According to DFT-r2SCAN, SrCu2SbAs (space group P4/nmm) has an arsenic 4s occupation number per atom of 1.8, an As 4s-band center vs. E_F (occupied states) of -11.04 eV, an arsenic 4p occupation number per atom of 4.0 and an As 4p-band center vs. E_F (occupied states) of -3.43 eV.
At the r2SCAN+U level, BaFeTeO6 (space group P312) shows a m*_DOS (electrons) of 1.6 m₀, a N_c at 300 K of 5.1e+19 per cm³, a gap to the next-higher conduction band in the same spin channel of 3.85 eV, a separation between the spin-up and spin-down conduction band minima of 1.29 eV, a hole eff. mass of 5.1 m₀ and a hole density-of-states effective mass of 3.6 m₀.
According to DFT-r2SCAN, La2Sc2Ge2O (space group I4/mmm) has a L* of 71, a CIELAB red-green coordinate a* of 3, a b* value of 3 and a chroma C* of 4.
At the DFT-r2SCAN level, Ni4Rh (space group I4/mmm) shows a mean Bader atomic volume of nickel of 10.7 Å^3 and a mean Bader atomic volume of rhodium of 13.8 Å^3.
At the r2SCAN+rVV10 level, NaIn2PuI6 (space group R3) shows a m_e* of 20.00 m₀.
At the r2SCAN+rVV10 shifted to the HSE06 gap level, KMgZnBr5 (space group C2/c) shows a refractive index in the long-wavelength limit of 1.80, an electronic part of the relative permittivity (ε_el) of 3.24, a n(589 nm) of 1.84, a long-wavelength birefringence of 0.029, a birefringence at a wavelength of 589 nm of 0.034 and an Abbe number V_d of 32.
According to r2SCAN+rVV10, C18H15ClO4 (space group P21) has an electron m* at 2° relative to [101] of 7.0 m₀ and a conduction-band effective mass along b of 16 m₀.
At the DFT-r2SCAN level, Sc3Rh3GeAs2 (space group P-62m) shows a L* of 72, a CIELAB red-green coordinate a* of 0.00, a b* value of -2 and a chroma C* of 2.
At the DFT-r2SCAN level, Ni2Rh4Zn (space group C2/m) shows a Ni-3d N(E_F) per eV per Ni atom of 0.95, a Rh-4d N(E_F) per eV per Rh atom of 1.12 and a Zn-3d N(E_F) per eV per Zn atom of 0.020.
According to DFT-r2SCAN, Sc2InC (space group P63/mmc) has a mean Bader atomic volume of scandium of 11.2 Å^3, a mean Bader atomic volume of indium of 33.7 Å^3 and a mean Bader atomic volume of carbon of 18.1 Å^3.
According to DFT-r2SCAN, CaNiGa (space group Pnma) has an imaginary part of the dielectric constant due to interband transitions at 3 eV of 9.2 and an imaginary part of the dielectric constant due to interband transitions at 5 eV of 4.4.
At the r2SCAN+U level, TmCrO4 (space group I4122) shows a B/G of 2.68, a P-wave velocity V_P of 6.01 km/s, a shear wave velocity of 3.00 km/s, an average sound velocity of 3.36 km/s, a Debye temperature (Θ_D) of 430 K and a minimum lattice contribution to the thermal conductivity of 1.2 W/m-K.
At the DFT-r2SCAN level, CaC2-type LuC2 shows an imaginary part of the dielectric constant due to interband transitions at 3 eV of 0.08 and an imaginary part of the dielectric constant due to interband transitions at 5 eV of 3.0.
At the DFT-r2SCAN level, Ca2Au7In (space group P-4m2) shows a Fermi-level density of states g(E_F) in the presence of SOC of 0.32 per eV per atom.
At the r2SCAN+U shifted to the HSE06 gap level, Mo2P4O15 (space group P21/c) shows a refractive index in the long-wavelength limit of 1.75, an electronic part of the relative permittivity (ε_el) of 3.05, a n(589 nm) of 1.78, a long-wavelength birefringence of 0.100, a birefringence at a wavelength of 589 nm of 0.111 and an Abbe number V_d of 28.
According to DFT-r2SCAN, PdAg (space group C2/m) has a palladium 4d occupation number per atom of 9.5, a Pd 4d-band center vs. E_F (occupied states) of -2.00 eV, a silver 4d occupation number per atom of 9.8 and an Ag 4d-band center vs. E_F (occupied states) of -4.30 eV.